Q: What does r2SCAN give for SrIn2Ga2 intermetallic in I4/mmm, No. 139?
A: The field gradient Vzz (Sr) is 1.79 ×10²¹ V/m², the field gradient's asymmetry (Sr) is 0.00, the quadrupole coupling size (Sr) is 13.2 MHz, the highest NQR line (Sr) is 2.19 MHz, the field gradient Vzz (In) is -9.43 ×10²¹ V/m² and the field gradient's asymmetry (In) is 0.00.

Task: estimate the r2SCAN result for the scandium nickel antimonide Sc6NiSb2 in P-62m, No. 189.
Answer: field gradient Vzz (Ni) 5.18 ×10²¹ V/m², field gradient's asymmetry (Ni) 0.00, quadrupole coupling size (Ni) 20.3 MHz, highest NQR line (Ni) 10.1 MHz, field gradient Vzz (Sb) -1.78 ×10²¹ V/m² and field gradient's asymmetry (Sb) 0.00

Task: estimate the r²SCAN+rVV10 result for CeH2P2O6 in P-3m1, No. 164.
Answer: field gradient Vzz (Ce) 9.96 ×10²¹ V/m², field gradient's asymmetry (Ce) 0.00, field gradient Vzz (H) 1.72 ×10²¹ V/m², field gradient's asymmetry (H) 0.00, quadrupole coupling size (H) 0.119 MHz and highest NQR line (H) 0.089 MHz

Task: estimate the r²SCAN+rVV10 result for Sn2H3CPO3Cl2 in P-1, No. 2.
Answer: field gradient Vzz (C) 0.53 ×10²¹ V/m², field gradient's asymmetry (C) 0.44, field gradient Vzz (P) -3.95 ×10²¹ V/m² and field gradient's asymmetry (P) 0.41